Relaxed structures from a DFT study of Bi on Ir's site at the 1/2⟨110⟩ 60° dislocation in Ir (Fm-3m)

They can include metastable forms and reference structures, such as a clean host or a free molecule. Learned potentials proposed many of the starting structures, and made any amorphous part.

The defect in the dipole's cell (BiIr629), relaxed in PBEsol with the first 426 atoms held:
630
Lattice="41.2196 0 -0.6772 1.2199 26.5685 0.7014 0 0 8.1259" pbc="T T T"
Ir 24.336 1.26 -0.314
Ir 26.027 3.374 -0.24
Ir 32.51 5.323 -0.163
Ir 27.737 5.492 -0.171
Ir 22.82 5.698 -0.175
Ir 40.429 3.069 -0.131
Ir 37.247 5.254 -0.142
Ir 34.148 7.5 -0.118
Ir 38.822 7.468 -0.115
Ir 29.502 7.641 -0.119
Ir 24.94 7.872 -0.109
Ir 20.484 8.04 -0.073
Ir 35.735 9.694 -0.085
Ir 40.367 9.702 -0.11
Ir 31.114 9.81 -0.072
Ir 26.536 10.019 -0.053
Ir 16.011 7.983 0.024
Ir 21.998 10.23 -0.01
Ir 28.119 12.183 -0.007
Ir 23.564 12.403 0.025
Ir 17.475 10.246 0.074
Ir 19.005 12.484 0.07
Ir 25.146 14.57 0.064
Ir 15.953 14.682 0.139
Ir 20.551 14.695 0.09
Ir 22.118 16.889 0.12
Ir 12.946 10.178 0.213
Ir 14.444 12.432 0.158
Ir 11.351 14.57 0.23
Ir 23.715 19.074 0.159
Ir 11.497 7.925 0.259
Ir 9.859 12.287 0.304
Ir 23.893 25.694 0.313
Ir 8.376 9.992 0.387
Ir 5.27 12.09 0.448
Ir 6.76 14.384 0.36
Ir 2.274 7.549 0.544
Ir 6.922 7.704 0.468
Ir 3.773 9.811 0.503
Ir 2.463 0.949 0.604
Ir 3.997 3.19 0.607
Ir 0.762 5.301 0.563
Ir 5.506 5.436 0.586
Ir 0.671 11.952 0.553
Ir 7.292 1.122 0.678
Ir 8.803 3.365 0.669
Ir 10.305 5.602 0.677
Ir 12.145 1.304 0.775
Ir 17.028 1.386 0.948
Ir 13.699 3.519 0.879
Ir 21.9 1.357 1.022
Ir 18.641 3.585 1.041
Ir 23.597 3.489 1.104
Ir 15.245 5.711 1.092
Ir 34.88 5.274 1.2
Ir 39.614 5.263 1.228
Ir 30.131 5.398 1.186
Ir 25.317 5.599 1.183
Ir 20.22 5.746 1.175
Ir 36.484 7.469 1.239
Ir 41.159 7.496 1.235
Ir 31.819 7.558 1.235
Ir 27.206 7.746 1.238
Ir 18.258 8.008 1.315
Ir 22.705 7.995 1.259
Ir 33.421 9.737 1.276
Ir 38.051 9.682 1.26
Ir 28.818 9.905 1.289
Ir 24.265 10.141 1.319
Ir 19.733 10.259 1.379
Ir 25.842 12.299 1.363
Ir 21.284 12.469 1.398
Ir 22.851 14.649 1.43
Ir 5.482 23.209 1.39
Ir 6.988 25.452 1.382
Ir 13.752 7.978 1.495
Ir 15.216 10.219 1.49
Ir 16.726 12.467 1.462
Ir 13.652 14.636 1.533
Ir 18.251 14.704 1.465
Ir 24.428 16.827 1.468
Ir 15.171 16.891 1.512
Ir 19.802 16.921 1.481
Ir 12.038 19.034 1.535
Ir 16.707 19.131 1.51
Ir 21.382 19.122 1.511
Ir 8.789 21.141 1.481
Ir 13.537 21.285 1.504
Ir 18.272 21.353 1.531
Ir 10.291 23.387 1.456
Ir 15.081 23.522 1.514
Ir 11.82 25.629 1.454
Ir 12.154 12.372 1.579
Ir 9.054 14.484 1.645
Ir 10.546 16.768 1.584
Ir 7.398 18.868 1.626
Ir 23.007 21.306 1.554
Ir 24.653 23.467 1.613
Ir 19.867 23.557 1.579
Ir 16.652 25.742 1.564
Ir 21.483 25.749 1.647
Ir 9.222 7.81 1.74
Ir 10.664 10.097 1.656
Ir 7.565 12.187 1.735
Ir 5.95 16.577 1.71
Ir 6.079 9.893 1.807
Ir 4.466 14.286 1.794
Ir 1.602 3.119 1.934
Ir 3.131 5.362 1.928
Ir 4.603 7.618 1.871
Ir 1.461 9.747 1.895
Ir 2.972 12.011 1.86
Ir 4.875 1.031 1.997
Ir 6.399 3.274 1.99
Ir 7.892 5.521 1.958
Ir 9.719 1.218 2.072
Ir 11.224 3.461 2.081
Ir 14.583 1.353 2.225
Ir 19.468 1.397 2.347
Ir 16.165 3.555 2.34
Ir 12.782 5.647 2.277
Ir 24.336 1.26 2.395
Ir 21.138 3.581 2.435
Ir 26.027 3.374 2.469
Ir 32.51 5.323 2.546
Ir 27.737 5.492 2.538
Ir 17.706 5.741 2.507
Ir 22.82 5.698 2.534
Ir 40.429 3.069 2.577
Ir 37.247 5.254 2.567
Ir 34.148 7.5 2.59
Ir 38.822 7.468 2.594
Ir 29.502 7.641 2.589
Ir 24.94 7.872 2.6
Ir 20.484 8.04 2.636
Ir 35.735 9.694 2.624
Ir 40.367 9.702 2.598
Ir 31.114 9.81 2.636
Ir 16.011 7.983 2.732
Ir 26.536 10.019 2.656
Ir 21.998 10.23 2.698
Ir 28.119 12.183 2.702
Ir 23.564 12.403 2.733
Ir 4.559 25.355 2.693
Ir 17.475 10.246 2.783
Ir 19.005 12.484 2.778
Ir 25.146 14.57 2.772
Ir 15.953 14.682 2.848
Ir 20.551 14.695 2.799
Ir 17.486 16.921 2.847
Ir 22.118 16.889 2.828
Ir 6.395 21.055 2.807
Ir 11.166 21.22 2.848
Ir 7.888 23.301 2.78
Ir 12.688 23.464 2.837
Ir 9.407 25.544 2.772
Ir 12.946 10.178 2.922
Ir 14.444 12.432 2.867
Ir 11.351 14.57 2.938
Ir 12.857 16.839 2.896
Ir 9.711 18.96 2.923
Ir 14.371 19.093 2.871
Ir 19.045 19.142 2.863
Ir 23.715 19.074 2.867
Ir 15.905 21.333 2.87
Ir 20.639 21.343 2.898
Ir 17.475 23.554 2.904
Ir 14.233 25.7 2.857
Ir 11.497 7.925 2.968
Ir 9.859 12.287 3.013
Ir 8.244 16.68 2.993
Ir 22.258 23.529 2.953
Ir 23.893 25.694 3.022
Ir 19.07 25.762 2.969
Ir 8.376 9.992 3.096
Ir 6.76 14.384 3.069
Ir 5.106 18.754 3.079
Ir 6.922 7.704 3.177
Ir 3.773 9.811 3.212
Ir 5.27 12.09 3.156
Ir 2.463 0.949 3.312
Ir 3.997 3.19 3.316
Ir 0.762 5.301 3.272
Ir 5.506 5.436 3.295
Ir 2.274 7.549 3.253
Ir 0.671 11.952 3.262
Ir 7.292 1.122 3.386
Ir 8.803 3.365 3.377
Ir 10.305 5.602 3.386
Ir 12.145 1.304 3.484
Ir 13.699 3.519 3.587
Ir 17.028 1.386 3.657
Ir 21.9 1.357 3.731
Ir 18.641 3.585 3.749
Ir 23.597 3.489 3.813
Ir 15.245 5.711 3.801
Ir 34.88 5.274 3.908
Ir 39.614 5.263 3.937
Ir 30.131 5.398 3.894
Ir 25.317 5.599 3.892
Ir 20.22 5.746 3.883
Ir 36.484 7.469 3.947
Ir 41.159 7.496 3.944
Ir 31.819 7.558 3.943
Ir 27.206 7.746 3.947
Ir 18.258 8.008 4.023
Ir 22.705 7.995 3.968
Ir 33.421 9.737 3.985
Ir 38.051 9.682 3.968
Ir 28.818 9.905 3.998
Ir 24.265 10.141 4.028
Ir 19.733 10.259 4.088
Ir 25.842 12.299 4.071
Ir 21.284 12.469 4.106
Ir 22.851 14.649 4.139
Ir 5.482 23.209 4.098
Ir 6.988 25.452 4.091
Ir 13.752 7.978 4.203
Ir 15.216 10.219 4.199
Ir 16.726 12.467 4.17
Ir 13.652 14.636 4.241
Ir 18.251 14.704 4.174
Ir 24.428 16.827 4.177
Ir 15.171 16.891 4.221
Ir 19.802 16.921 4.19
Ir 12.038 19.034 4.244
Ir 16.707 19.132 4.218
Ir 21.382 19.122 4.219
Ir 8.789 21.141 4.19
Ir 13.537 21.285 4.213
Ir 18.272 21.353 4.239
Ir 10.291 23.387 4.164
Ir 15.081 23.522 4.222
Ir 11.82 25.629 4.163
Ir 12.154 12.372 4.288
Ir 10.546 16.768 4.292
Ir 7.398 18.868 4.335
Ir 23.007 21.306 4.263
Ir 24.653 23.467 4.322
Ir 19.867 23.557 4.287
Ir 16.652 25.742 4.273
Ir 9.222 7.81 4.449
Ir 10.664 10.097 4.365
Ir 7.565 12.187 4.444
Ir 9.054 14.484 4.353
Ir 5.95 16.577 4.419
Ir 21.483 25.749 4.355
Ir 6.079 9.893 4.516
Ir 4.466 14.286 4.503
Ir 1.602 3.119 4.642
Ir 3.131 5.362 4.637
Ir 4.603 7.618 4.579
Ir 1.461 9.747 4.604
Ir 2.972 12.011 4.569
Ir 4.875 1.031 4.705
Ir 6.399 3.274 4.699
Ir 7.892 5.521 4.667
Ir 9.719 1.218 4.78
Ir 11.224 3.461 4.79
Ir 14.583 1.353 4.933
Ir 16.165 3.555 5.048
Ir 12.782 5.647 4.985
Ir 24.336 1.26 5.103
Ir 19.468 1.397 5.056
Ir 21.138 3.581 5.144
Ir 26.027 3.374 5.178
Ir 27.737 5.492 5.246
Ir 17.706 5.741 5.216
Ir 22.82 5.698 5.243
Ir 40.429 3.069 5.286
Ir 32.51 5.323 5.254
Ir 37.247 5.254 5.275
Ir 34.148 7.5 5.299
Ir 38.822 7.468 5.302
Ir 29.502 7.641 5.298
Ir 24.94 7.872 5.308
Ir 20.484 8.04 5.344
Ir 35.735 9.694 5.333
Ir 40.367 9.702 5.307
Ir 31.114 9.81 5.345
Ir 16.011 7.983 5.441
Ir 26.536 10.019 5.365
Ir 21.998 10.23 5.407
Ir 28.119 12.183 5.411
Ir 23.564 12.403 5.442
Ir 4.559 25.355 5.402
Ir 17.475 10.246 5.492
Ir 19.005 12.484 5.487
Ir 25.146 14.57 5.481
Ir 20.551 14.695 5.508
Ir 22.118 16.889 5.537
Ir 6.395 21.055 5.516
Ir 7.888 23.301 5.489
Ir 12.688 23.464 5.546
Ir 9.407 25.544 5.481
Ir 12.946 10.178 5.63
Ir 14.444 12.432 5.576
Ir 11.351 14.57 5.647
Ir 15.953 14.682 5.556
Ir 12.857 16.839 5.605
Ir 17.486 16.921 5.556
Ir 9.711 18.96 5.631
Ir 14.371 19.093 5.58
Ir 19.045 19.142 5.572
Ir 23.715 19.074 5.576
Ir 11.166 21.22 5.557
Ir 15.905 21.333 5.579
Ir 20.639 21.343 5.607
Ir 17.475 23.554 5.613
Ir 14.233 25.7 5.565
Ir 11.497 7.925 5.676
Ir 9.859 12.287 5.722
Ir 8.244 16.68 5.702
Ir 22.258 23.529 5.662
Ir 23.893 25.694 5.73
Ir 19.07 25.762 5.678
Ir 8.376 9.992 5.804
Ir 6.76 14.384 5.778
Ir 5.106 18.754 5.788
Ir 6.922 7.704 5.885
Ir 3.773 9.811 5.921
Ir 5.27 12.09 5.865
Ir 2.463 0.949 6.021
Ir 3.997 3.19 6.024
Ir 0.762 5.301 5.981
Ir 5.506 5.436 6.003
Ir 2.274 7.549 5.961
Ir 0.671 11.952 5.971
Ir 7.292 1.122 6.095
Ir 8.803 3.365 6.086
Ir 10.305 5.602 6.094
Ir 12.145 1.304 6.192
Ir 13.699 3.519 6.296
Ir 17.028 1.386 6.366
Ir 21.9 1.357 6.439
Ir 23.597 3.489 6.521
Ir 18.641 3.585 6.458
Ir 15.245 5.711 6.509
Ir 34.88 5.274 6.617
Ir 39.614 5.263 6.645
Ir 30.131 5.398 6.603
Ir 25.317 5.599 6.6
Ir 20.22 5.746 6.592
Ir 36.484 7.469 6.656
Ir 41.159 7.496 6.652
Ir 31.819 7.558 6.652
Ir 27.206 7.746 6.655
Ir 18.258 8.008 6.732
Ir 22.705 7.995 6.677
Ir 33.421 9.737 6.694
Ir 38.051 9.682 6.677
Ir 28.818 9.905 6.707
Ir 24.265 10.141 6.737
Ir 19.733 10.259 6.796
Ir 25.842 12.299 6.78
Ir 21.284 12.469 6.815
Ir 22.851 14.649 6.848
Ir 5.482 23.209 6.807
Ir 6.988 25.452 6.799
Ir 13.752 7.978 6.912
Ir 15.216 10.219 6.908
Ir 16.726 12.467 6.879
Ir 18.251 14.704 6.882
Ir 24.428 16.827 6.886
Ir 15.171 16.891 6.929
Ir 19.802 16.921 6.899
Ir 16.707 19.132 6.927
Ir 21.382 19.122 6.928
Ir 8.789 21.141 6.899
Ir 13.537 21.285 6.922
Ir 18.272 21.353 6.948
Ir 10.291 23.387 6.873
Ir 15.081 23.522 6.931
Ir 11.82 25.629 6.871
Ir 12.154 12.372 6.997
Ir 13.652 14.636 6.95
Ir 10.546 16.768 7.001
Ir 7.398 18.868 7.043
Ir 12.038 19.034 6.952
Ir 23.007 21.306 6.971
Ir 24.653 23.467 7.03
Ir 19.867 23.557 6.996
Ir 16.652 25.742 6.982
Ir 10.664 10.097 7.074
Ir 9.054 14.484 7.062
Ir 5.95 16.577 7.128
Ir 21.483 25.749 7.064
Ir 9.222 7.81 7.158
Ir 6.079 9.893 7.224
Ir 7.565 12.187 7.153
Ir 4.466 14.286 7.211
Ir 3.131 5.362 7.346
Ir 4.603 7.618 7.288
Ir 1.461 9.747 7.313
Ir 2.972 12.011 7.277
Ir 4.875 1.031 7.414
Ir 1.602 3.119 7.351
Ir 6.399 3.274 7.407
Ir 7.892 5.521 7.376
Ir 9.719 1.218 7.489
Ir 11.224 3.461 7.498
Ir 14.583 1.353 7.642
Ir 12.782 5.647 7.694
Ir 19.468 1.397 7.765
Ir 16.165 3.555 7.757
Ir 21.138 3.581 7.852
Ir 17.706 5.741 7.925
Ir 4.559 25.355 8.11
Ir 6.395 21.055 8.225
Ir 7.888 23.301 8.198
Ir 9.407 25.544 8.19
Ir 12.857 16.839 8.313
Ir 17.486 16.921 8.265
Ir 9.711 18.96 8.34
Ir 14.371 19.093 8.289
Ir 19.045 19.142 8.28
Ir 11.166 21.22 8.266
Ir 15.905 21.333 8.287
Ir 20.639 21.343 8.316
Ir 12.688 23.464 8.254
Ir 17.475 23.554 8.321
Ir 14.233 25.7 8.274
Ir 8.244 16.68 8.411
Ir 22.258 23.529 8.371
Ir 19.07 25.762 8.387
Ir 5.106 18.754 8.497
Ir 34.017 0.858 -0.251
Ir 29.178 1.055 -0.29
Ir 38.854 0.858 -0.178
Ir 35.645 3.049 -0.186
Ir 30.855 3.174 -0.222
Ir 37.293 11.894 -0.066
Ir 38.828 14.123 -0.058
Ir 40.345 16.362 -0.085
Ir 41.82 18.604 -0.079
Ir 32.69 11.982 -0.033
Ir 34.265 14.153 0
Ir 29.709 14.354 0.035
Ir 35.834 16.325 0.022
Ir 31.284 16.504 0.076
Ir 26.73 16.741 0.106
Ir 37.347 18.56 0.067
Ir 32.88 18.655 0.127
Ir 28.348 18.907 0.155
Bi 35.345 20.903 0.201
Ir 30.102 21.058 0.211
Ir 25.36 21.239 0.207
Ir 40.335 20.877 0.315
Ir 31.861 23.178 0.286
Ir 27.039 23.385 0.269
Ir 28.715 25.51 0.339
Ir 3.667 16.475 0.441
Ir 37.016 23.05 0.368
Ir 33.565 25.302 0.367
Ir 2.175 14.206 0.512
Ir 41.823 23.088 0.504
Ir 38.531 25.232 0.458
Ir 36.427 0.829 1.135
Ir 31.598 0.955 1.078
Ir 26.759 1.158 1.053
Ir 33.256 3.091 1.147
Ir 28.445 3.273 1.123
Ir 38.033 3.045 1.193
Ir 41.108 14.153 1.249
Ir 34.99 11.921 1.307
Ir 39.592 11.909 1.263
Ir 30.4 12.073 1.334
Ir 36.551 14.099 1.328
Ir 38.088 16.336 1.333
Ir 3.975 20.987 1.342
Ir 2.143 25.291 1.279
Ir 31.984 14.239 1.373
Ir 27.43 14.466 1.404
Ir 33.553 16.39 1.406
Ir 29.017 16.637 1.449
Ir 39.57 18.595 1.377
Ir 35.109 18.512 1.459
Ir 30.634 18.796 1.501
Ir 26.038 18.999 1.513
Ir 37.993 20.832 1.624
Ir 32.431 20.944 1.567
Ir 27.722 21.154 1.564
Ir 29.432 23.287 1.631
Ir 34.245 23.121 1.692
Ir 31.131 25.407 1.705
Ir 26.3 25.61 1.683
Ir 2.843 18.652 1.843
Ir 39.373 23.053 1.799
Ir 36.03 25.188 1.757
Ir 0.055 0.897 1.912
Ir 1.391 16.401 1.877
Ir 40.933 25.254 1.873
Ir 29.178 1.056 2.419
Ir 38.839 0.846 2.533
Ir 34.025 0.859 2.457
Ir 35.644 3.049 2.523
Ir 30.854 3.175 2.488
Ir 1.512 20.935 2.464
Ir 37.294 11.89 2.644
Ir 40.345 16.363 2.625
Ir 41.819 18.603 2.629
Ir 32.69 11.983 2.675
Ir 38.827 14.122 2.652
Ir 34.265 14.15 2.707
Ir 29.71 14.354 2.744
Ir 35.834 16.326 2.727
Ir 3.054 23.123 2.67
Ir 31.294 16.523 2.786
Ir 26.728 16.74 2.815
Ir 37.325 18.59 2.788
Ir 32.899 18.692 2.835
Ir 28.343 18.905 2.862
Ir 30.082 21.058 2.93
Ir 25.362 21.239 2.918
Ir 34.858 20.837 2.966
Ir 40.334 20.885 3.032
Ir 36.742 22.9 3.05
Ir 31.845 23.188 2.996
Ir 27.033 23.386 2.978
Ir 28.715 25.509 3.047
Ir 3.667 16.475 3.15
Ir 33.562 25.312 3.087
Ir 2.175 14.206 3.22
Ir 41.82 23.09 3.213
Ir 38.452 25.177 3.168
Ir 36.423 0.824 3.843
Ir 31.607 0.943 3.788
Ir 26.758 1.158 3.762
Ir 28.444 3.271 3.832
Ir 38.031 3.044 3.902
Ir 33.252 3.094 3.856
Ir 34.991 11.92 4.015
Ir 39.593 11.907 3.972
Ir 30.401 12.074 4.043
Ir 36.547 14.117 4.036
Ir 41.109 14.15 3.957
Ir 38.092 16.343 4.035
Ir 2.141 25.289 3.989
Ir 31.986 14.248 4.08
Ir 27.431 14.468 4.113
Ir 33.56 16.406 4.115
Ir 39.569 18.604 4.084
Ir 3.985 20.986 4.051
Ir 29.019 16.637 4.157
Ir 35.127 18.54 4.166
Ir 30.632 18.793 4.209
Ir 26.035 18.999 4.221
Ir 37.866 20.844 4.306
Ir 32.46 20.959 4.273
Ir 27.738 21.156 4.274
Ir 29.44 23.293 4.34
Ir 34.303 23.064 4.369
Ir 31.132 25.409 4.415
Ir 26.301 25.61 4.391
Ir 2.845 18.652 4.549
Ir 39.368 23.029 4.503
Ir 36.016 25.182 4.474
Ir 0.051 0.893 4.62
Ir 1.392 16.401 4.586
Ir 40.921 25.245 4.579
Ir 29.178 1.056 5.128
Ir 38.838 0.844 5.237
Ir 34.025 0.858 5.166
Ir 35.644 3.05 5.231
Ir 30.852 3.177 5.194
Ir 1.528 20.941 5.173
Ir 37.293 11.893 5.349
Ir 40.346 16.363 5.331
Ir 41.822 18.604 5.334
Ir 32.691 11.983 5.383
Ir 38.826 14.124 5.357
Ir 34.265 14.151 5.415
Ir 35.837 16.312 5.429
Ir 3.072 23.126 5.378
Ir 29.709 14.353 5.451
Ir 31.293 16.521 5.494
Ir 26.728 16.74 5.523
Ir 37.327 18.594 5.501
Ir 32.896 18.693 5.557
Ir 28.341 18.904 5.572
Ir 34.884 20.791 5.585
Ir 30.082 21.055 5.621
Ir 25.363 21.239 5.622
Ir 40.354 20.876 5.724
Ir 31.848 23.183 5.701
Ir 27.034 23.385 5.686
Ir 36.758 22.901 5.756
Ir 33.563 25.307 5.788
Ir 28.717 25.509 5.757
Ir 2.175 14.206 5.929
Ir 3.667 16.475 5.858
Ir 41.829 23.091 5.917
Ir 38.446 25.172 5.866
Ir 36.425 0.827 6.55
Ir 31.596 0.959 6.498
Ir 26.759 1.158 6.47
Ir 28.444 3.273 6.54
Ir 38.032 3.045 6.61
Ir 33.256 3.092 6.564
Ir 34.99 11.92 6.723
Ir 39.591 11.909 6.68
Ir 36.55 14.102 6.747
Ir 41.108 14.152 6.665
Ir 38.09 16.339 6.741
Ir 2.146 25.291 6.694
Ir 30.399 12.07 6.75
Ir 31.983 14.237 6.788
Ir 27.43 14.466 6.822
Ir 33.551 16.383 6.824
Ir 35.112 18.464 6.833
Ir 39.574 18.593 6.783
Ir 3.984 20.986 6.76
Ir 29.016 16.636 6.865
Ir 30.631 18.795 6.916
Ir 26.037 18.998 6.93
Ir 37.988 20.832 7.001
Ir 32.432 20.935 6.986
Ir 27.721 21.154 6.984
Ir 29.431 23.286 7.048
Ir 34.235 23.095 7.066
Ir 31.132 25.406 7.123
Ir 26.3 25.609 7.1
Ir 39.413 23.052 7.204
Ir 36.019 25.182 7.182
Ir 0.058 0.898 7.327
Ir 1.391 16.402 7.295
Ir 2.844 18.652 7.259
Ir 40.946 25.258 7.284
Ir 1.518 20.934 7.88
Ir 3.052 23.124 8.084
